Computed values

With r²SCAN, we obtain for an O atom (bonded to 2 Ga and 2 Zn at 1.85 to 2.48 Å) in amorphous Ga-Zn oxide (Ga:Zn = 5:1) (defect-free, quenched sample 6) (remark: such values missed their lab check; a learned potential made the glass) a quadrupole coupling C_Q of ¹⁷O of 4.77 MHz and a field-gradient asymmetry η of 0.87.

With r²SCAN, we obtain for an O atom (bonded to 1 In and 3 Zn at 1.91 to 2.40 Å) in amorphous In-Zn mixed oxide with a molar In-to-Zn ratio of 1:2 (defect-free, melt-quenched sample 3) (remark: such values missed their lab check; a learned potential made the glass) a quadrupole coupling C_Q of ¹⁷O of 3.09 MHz and a field-gradient asymmetry η of 0.87.

Calculations on an O atom (bonded to 1 In, 1 Ga and 1 Zn; 3.18 Å from the defect) at interstitial H (charge -1; as H on metal; nearest metals Ga at 1.7 Å, Zn at 1.7 Å, Ga at 2.5 Å, In at 3.5 Å and In at 3.6 Å) in In-Ga-Zn oxide (amorphous, 2:3:1 metal atomic ratio) with LAK on r2SCAN geometries (remark: such values missed their lab check; a learned potential made the glass; usually not the lowest form at this charge; includes a lasting rearrangement of the glass) yield a quadrupole coupling C_Q of ¹⁷O of 4.86 MHz.

With r²SCAN, we obtain for an O atom (bonded to 3 In and 1 Zn; 3.06 Å from the defect) at an O vacancy (charge 0; the missing O was bonded to 2 In and 2 Zn; nearest metals Zn at 1.8 Å, In at 1.9 Å, Zn at 2.1 Å, In at 2.4 Å and Ga at 3.4 Å) in In-Ga-Zn oxide (amorphous, 4:2:3 metal atomic ratio) (remark: such values missed their lab check; a learned potential made the glass) a quadrupole coupling C_Q of ¹⁷O of 4.71 MHz and a field-gradient asymmetry η of 0.89.

Calculations on an O atom (bonded to 1 In, 1 Ga and 2 Zn; 2.72 Å from the defect) at an O vacancy with one H 2.5 Å away (charge +1; as H on metal; the missing O was bonded to 3 Ga; the metals nearest to the vacant site are Ga at 1.8 Å, Ga at 2.2 Å, Ga at 2.3 Å, Zn at 2.8 Å and Ga at 3.1 Å) in amorphous In-Ga-Zn oxide (In:Ga:Zn = 1:4:1) with r²SCAN (remark: such values missed their lab check; a learned potential made the glass) yield a quadrupole coupling C_Q of ¹⁷O of -2.95 MHz and a field-gradient asymmetry η of 0.69.

Calculations on an O atom (bonded to 2 Ga and 1 Zn; 2.87 Å from the defect) at interstitial H (charge -1; as H on metal; nearest metals Ga at 1.5 Å, Ga at 3.3 Å, Zn at 3.3 Å, Ga at 3.3 Å and Ga at 3.4 Å) in amorphous Ga-Zn mixed oxide with a molar Ga-to-Zn ratio of 2:1 with r²SCAN (remark: such values missed their lab check; a learned potential made the glass; usually not the lowest form at this charge; includes a lasting rearrangement of the glass) yield a quadrupole coupling C_Q of ¹⁷O of 5.35 MHz and a field-gradient asymmetry η of 0.67.

With r²SCAN, we obtain for an O atom (bonded to 2 In and 1 Ga at 1.95 to 2.13 Å) in amorphous In-Ga mixed oxide with a molar In-to-Ga ratio of 2:1 (defect-free, melt-quenched sample 7) (remark: such values missed their lab check; a learned potential made the glass) a quadrupole coupling C_Q of ¹⁷O of 4.64 MHz and a field-gradient asymmetry η of 0.65.

Calculations on an O atom (bonded to 2 In, 1 Ga and 1 Zn; to 1 In, 1 Ga and 2 Zn without the defect; 2.23 Å from the defect) at an O vacancy with one H 3.2 Å away (charge -1; as H on metal; the missing O was bonded to 1 In, 1 Ga and 2 Zn; the metals nearest to the vacant site are Ga at 1.5 Å, In at 1.9 Å, Zn at 2.2 Å, In at 3.0 Å and In at 3.6 Å) in amorphous In-Ga-Zn oxide (In:Ga:Zn = 2:1:2) with HSE06 on r2SCAN geometries (remark: such values missed their lab check; a learned potential made the glass; metals trap two of the electrons, and in HSE06 such forms are almost never as stable as charge +1) yield a quadrupole coupling C_Q of ¹⁷O of 2.58 MHz.

Calculations on an O atom (bonded to 2 In and 2 Zn; 3.39 Å from the defect) at interstitial H (charge +1; as a hydroxyl; nearest metals In at 2.4 Å, In at 2.6 Å, Zn at 2.8 Å, In at 2.8 Å and In at 2.8 Å) in amorphous In-Zn mixed oxide with a molar In-to-Zn ratio of 5:1 with HSE06 on r2SCAN geometries (remark: such values missed their lab check; a learned potential made the glass) yield a quadrupole coupling C_Q of ¹⁷O of 2.34 MHz.

With r²SCAN, we obtain for an O atom (bonded to 2 In and 1 Ga; 3.13 Å from the defect) at an O vacancy (charge 0; the missing O was bonded to 2 In, 1 Ga and 1 Zn; nearest metals Zn at 1.7 Å, Ga at 1.7 Å, In at 2.4 Å, In at 2.4 Å and Ga at 3.3 Å) in In-Ga-Zn oxide (amorphous, 4:1:1 metal atomic ratio) (remark: such values missed their lab check; a learned potential made the glass) a quadrupole coupling C_Q of ¹⁷O of 5.56 MHz and a field-gradient asymmetry η of 0.28.

Calculations on an O atom (bonded to 3 In and 1 Zn at 2.04 to 2.21 Å) in amorphous In-Zn mixed oxide with a molar In-to-Zn ratio of 2:1 (defect-free, melt-quenched sample 8) with r²SCAN (remark: such values missed their lab check; a learned potential made the glass) yield a quadrupole coupling C_Q of ¹⁷O of -2.44 MHz and a field-gradient asymmetry η of 0.74.

Calculations on an O atom (bonded to 3 In and 1 Ga; 2.74 Å from the defect) at an O vacancy holding two H (charge +2; as one H on metal and a hydroxyl; the missing O was bonded to 2 Ga and 1 Zn; nearest metals Ga at 1.8 Å, Zn at 1.9 Å, Ga at 2.8 Å, Ga at 3.2 Å and In at 3.5 Å) in In-Ga-Zn oxide (amorphous, 10:1:1 metal atomic ratio) with HSE06 on r2SCAN geometries (remark: such values missed their lab check; a learned potential made the glass) yield a quadrupole coupling C_Q of ¹⁷O of -2.80 MHz.

Calculations on an O atom (bonded to 2 In, 1 Ga and 1 Zn; 2.73 Å from the defect) at an O vacancy (charge 0; the missing O was bonded to 1 In and 2 Ga; nearest metals Ga at 1.5 Å, Ga at 1.6 Å, In at 2.3 Å, Zn at 2.9 Å and Zn at 2.9 Å) in In-Ga-Zn oxide (amorphous, 1:2:1 metal atomic ratio) with HSE06 on r2SCAN geometries (remark: such values missed their lab check; a learned potential made the glass) yield a quadrupole coupling C_Q of ¹⁷O of 2.58 MHz.

Calculations on an O atom (bonded to 2 In and 1 Ga at 1.85 to 2.24 Å) in In-Ga-Zn oxide (amorphous, 3:2:1 metal atomic ratio) (defect-free, melt-quenched sample 4) with r²SCAN (remark: such values missed their lab check; a learned potential made the glass) yield a quadrupole coupling C_Q of ¹⁷O of 5.04 MHz and a field-gradient asymmetry η of 0.41.

With LAK on r2SCAN geometries, we obtain for an O atom (bonded to 3 Ga; 2.67 Å from the defect) at an O vacancy (charge +2; the missing O was bonded to 3 Ga; nearest metals Ga at 2.2 Å, Ga at 2.3 Å, Ga at 2.3 Å, Ga at 3.4 Å and In at 3.4 Å) in amorphous In-Ga oxide (In:Ga = 1:5) (remark: such values missed their lab check; a learned potential made the glass) a quadrupole coupling C_Q of ¹⁷O of 5.55 MHz.

With r²SCAN, we obtain for an O atom (bonded to 1 In and 3 Zn at 1.94 to 2.18 Å) in amorphous In-Zn mixed oxide with a molar In-to-Zn ratio of 1:5 (defect-free, melt-quenched sample 5) (remark: such values missed their lab check; a learned potential made the glass) a quadrupole coupling C_Q of ¹⁷O of 1.70 MHz and a field-gradient asymmetry η of 0.77.

With LAK on r2SCAN geometries, we obtain for an O atom (bonded to 3 In and 1 Zn; 2.96 Å from the defect) (the higher in coupling of 2 such) at an O vacancy with one H 3.8 Å away (charge -1; as H on metal; the missing O was bonded to 1 Ga and 2 Zn; the metals nearest to the vacant site are In at 1.6 Å, In at 1.8 Å, Zn at 1.9 Å, Zn at 3.5 Å and In at 3.6 Å) in In-Ga-Zn oxide (amorphous, 5:1:3 metal atomic ratio) (remark: such values missed their lab check; a learned potential made the glass; it may ionize in a larger cell; metals trap two of the electrons, and in HSE06 such forms are almost never as stable as charge +1) a quadrupole coupling C_Q of ¹⁷O of 2.54 MHz.

Calculations on an O atom (bonded to 2 In and 1 Ga; 3.75 Å from the defect) at interstitial H (charge -1; as a hydroxyl; nearest metals Zn at 2.6 Å, Ga at 2.7 Å, In at 2.7 Å, In at 2.7 Å and Zn at 3.1 Å) in In-Ga-Zn oxide (amorphous, 2:1:1 metal atomic ratio) with HSE06 on r2SCAN geometries (remark: such values missed their lab check; a learned potential made the glass; it may ionize in a larger cell; metals trap two of the electrons, and in HSE06 such forms are almost never as stable as charge +1) yield a quadrupole coupling C_Q of ¹⁷O of 5.21 MHz.

With LAK on r2SCAN geometries, we obtain for an O atom (bonded to 3 Ga; 2.54 Å from the defect) at an O vacancy (charge +2; the missing O was bonded to 4 Ga; nearest metals Ga at 2.0 Å, Ga at 2.1 Å, Ga at 2.5 Å, Ga at 2.7 Å and Ga at 3.1 Å) in amorphous Ga2O3 (remark: such values missed their lab check; a learned potential made the glass) a quadrupole coupling C_Q of ¹⁷O of 6.03 MHz.

With HSE06 on r2SCAN geometries, we obtain for an O atom (bonded to 4 Zn at 1.94 to 2.10 Å) in amorphous In-Zn mixed oxide with a molar In-to-Zn ratio of 1:3 (defect-free, melt-quenched sample 6) (remark: such values missed their lab check; a learned potential made the glass) a quadrupole coupling C_Q of ¹⁷O of 2.41 MHz.

Calculations on an O atom (bonded to 4 Zn; 3.21 Å from the defect) at an O vacancy (charge 0; the missing O was bonded to 1 Ga and 3 Zn; nearest metals Zn at 1.6 Å, Ga at 1.6 Å, Zn at 1.8 Å, Ga at 3.0 Å and Zn at 3.0 Å) in amorphous Ga-Zn mixed oxide with a molar Ga-to-Zn ratio of 1:1 with r²SCAN (remark: such values missed their lab check; a learned potential made the glass) yield a quadrupole coupling C_Q of ¹⁷O of -2.25 MHz and a field-gradient asymmetry η of 0.59.

Calculations on an O atom (bonded to 4 In; 3.35 Å from the defect) at interstitial H (charge +1; as a hydroxyl; nearest metals Ga at 2.5 Å, In at 2.5 Å, In at 2.6 Å, In at 2.6 Å and In at 3.1 Å) in amorphous In-Ga mixed oxide with a molar In-to-Ga ratio of 3:1 with LAK on r2SCAN geometries (remark: such values missed their lab check; a learned potential made the glass) yield a quadrupole coupling C_Q of ¹⁷O of 3.16 MHz.

With r²SCAN, we obtain for an O atom (bonded to 2 In and 1 Ga at 1.88 to 2.19 Å) in amorphous In-Ga mixed oxide with a molar In-to-Ga ratio of 1:2 (defect-free, melt-quenched sample 7) (remark: such values missed their lab check; a learned potential made the glass) a quadrupole coupling C_Q of ¹⁷O of 4.35 MHz and a field-gradient asymmetry η of 0.12.

Calculations on an O atom (bonded to 3 In; 3.09 Å from the defect) at an O vacancy holding one H (charge -1; as H on metal; the missing O was bonded to 2 In, 1 Ga and 1 Zn; nearest metals Zn at 2.0 Å, Ga at 2.1 Å, In at 2.3 Å, In at 2.5 Å and In at 3.2 Å) in In-Ga-Zn oxide (amorphous, 3:1:1 metal atomic ratio) with LAK on r2SCAN geometries (remark: such values missed their lab check; a learned potential made the glass; it may ionize in a larger cell; metals trap two of the electrons, and in HSE06 such forms are almost never as stable as charge +1) yield a quadrupole coupling C_Q of ¹⁷O of 3.23 MHz.

With HSE06 on r2SCAN geometries, we obtain for an O atom (bonded to 4 Zn; 3.15 Å from the defect) at interstitial H (charge +1; as a hydroxyl; nearest metals Zn at 2.3 Å, Zn at 2.4 Å, Zn at 2.5 Å, Zn at 2.6 Å and In at 2.8 Å) in In-Ga-Zn oxide (amorphous, 1:3:6 metal atomic ratio) (remark: such values missed their lab check; a learned potential made the glass; includes a lasting rearrangement of the glass) a quadrupole coupling C_Q of ¹⁷O of -2.02 MHz.

Calculations on an O atom (neighbours Ga at 1.86 Å (which has 4 O), Zn at 2.02 Å (3 O), Zn at 2.03 Å (5 O), Zn at 2.15 Å (4 O); 2.67 Å from the defect) at an O vacancy (charge 0; the missing O was bonded to 1 Ga and 3 Zn; nearest metals Zn at 1.5 Å, Ga at 1.7 Å, Zn at 2.2 Å, Zn at 2.2 Å and Zn at 3.3 Å) in amorphous Ga-Zn mixed oxide with a molar Ga-to-Zn ratio of 1:2 with LAK on r2SCAN geometries (remark: such values missed their lab check; a learned potential made the glass) yield a quadrupole coupling C_Q of ¹⁷O of 3.23 MHz and a field-gradient asymmetry η of 0.63.

With HSE06 on r2SCAN geometries, we obtain for an O atom (bonded to 2 In and 2 Ga at 1.88 to 2.35 Å) in amorphous In-Ga oxide (In:Ga = 1:1) (defect-free, quenched sample 6) (remark: such values missed their lab check; a learned potential made the glass) a quadrupole coupling C_Q of ¹⁷O of -2.19 MHz.

With HSE06 on r2SCAN geometries, we obtain for an O atom (bonded to 2 In, 1 Ga and 2 Zn; 3.19 Å from the defect) at an O vacancy with one H 2.6 Å away (charge -1; as H on metal; the missing O was bonded to 3 In and 1 Zn; the metals nearest to the vacant site are In at 1.8 Å, Zn at 2.3 Å, In at 2.3 Å, In at 2.6 Å and Zn at 2.8 Å) in In-Ga-Zn oxide (amorphous, 2:1:3 metal atomic ratio) (remark: such values missed their lab check; a learned potential made the glass; it may ionize in a larger cell; metals trap two of the electrons, and in HSE06 such forms are almost never as stable as charge +1) a quadrupole coupling C_Q of ¹⁷O of 1.38 MHz.

Calculations on an O atom (bonded to 1 Ga and 3 Zn at 1.87 to 2.19 Å) in In-Ga-Zn oxide (amorphous, 1:3:2 metal atomic ratio) (defect-free, melt-quenched sample 8) with HSE06 on r2SCAN geometries (remark: such values missed their lab check; a learned potential made the glass) yield a quadrupole coupling C_Q of ¹⁷O of -3.17 MHz.

With LAK on r2SCAN geometries, we obtain for an O atom (bonded to 2 In and 1 Ga; 2.73 Å from the defect) at an O vacancy holding one H (charge -1; as H on metal; the missing O was bonded to 3 In and 1 Zn; nearest metals In at 2.1 Å, In at 2.1 Å, In at 2.4 Å, Zn at 2.4 Å and Zn at 3.0 Å) in amorphous InGaZnO4 (remark: such values missed their lab check; a learned potential made the glass; it may ionize in a larger cell; metals trap two of the electrons, and in HSE06 such forms are almost never as stable as charge +1) a quadrupole coupling C_Q of ¹⁷O of 3.77 MHz.

Calculations on an O atom (bonded to 2 In and 3 Zn at 1.98 to 2.38 Å) in In-Ga-Zn oxide (amorphous, 5:1:6 metal atomic ratio) (defect-free, melt-quenched sample 6) with HSE06 on r2SCAN geometries (remark: such values missed their lab check; a learned potential made the glass) yield a quadrupole coupling C_Q of ¹⁷O of 2.81 MHz.

Calculations on an O atom (bonded to 1 In and 3 Zn; 3.38 Å from the defect) at an O vacancy (charge +2; the missing O was bonded to 2 In and 1 Zn; nearest metals Zn at 2.2 Å, In at 2.6 Å, In at 2.6 Å, Zn at 2.9 Å and In at 3.1 Å) in In-Ga-Zn oxide (amorphous, 3:1:2 metal atomic ratio) with HSE06 on r2SCAN geometries (remark: such values missed their lab check; a learned potential made the glass) yield a quadrupole coupling C_Q of ¹⁷O of 2.75 MHz.